With r²SCAN+rVV10, we obtain for initially bare Si(100), with buckled dimers (p(2×2)), after adsorbing 5.1 HCl per nm² (1.18 nm² cell) (remark: a rebuilt layer, which a real surface needn't reach; from a provisional projection) a ⟨ICOHP⟩ of intact Si–Si back bonds, before modification, surface Si sites taking up 1 added Cl of -5.59 eV and a post-modification mean ICOHP of surviving Si-Si back bonds at surface Si bonded to 1 added Cl of -5.32 eV.